Calculated properties

* substitutional B at a site 3.0 Å below the Ru(10-10) surface: rev-vdW-DF2 height of B above the clean surface's top atoms -3.41 Å, displacement of B from the lattice site 0.73 Å, distance from B to the nearest Ru 2.16 Å, Bader charge of B -0.04 e, largest displacement of a host atom 0.09 Å
* B in place of one Ni atom 1.6 Å below the Ni/Si-terminated NiSi(010) surface, axes b < a < c, B relaxes off the site: rev-vdW-DF2 height of B above the clean surface's top atoms 0.25 Å, displacement of B from the lattice site 1.93 Å, distance from B to the nearest Si 1.92 Å, distance from B to the nearest Ni 1.95 Å, Bader charge of B -1.13 e, largest displacement of a host atom 0.52 Å